Compound  Space group  Theory  Maximum absolute site-projected moment within Ti spheres [μ_B]
Cu₄Ti₃Si₄  Immm  HSE06  0.57